Simulation summary

## HgCd4Te5 [I-4], lattice fixed to that of HgZn4Te5
r²SCAN results
mean distance to the nearest neighbour: 2.682 Å
mean distance from the Cd site to its 4 nearest neighbours: 2.682 Å

## Cs2PbMgBr6 [P4/mmm]
GGA-PBE results
remark: doubtful: it includes the strain energy of another functional's geometry
formation energy: -1.65 eV per atom

## Mg3O2Se [P-3m1]
r²SCAN results
volume: 12.6 Å³ per atom

## ScTaNb2Mn2 [Imm2]
revPBE results
density of states within about 0.2 eV of the Fermi level: 0.738 states/eV per atom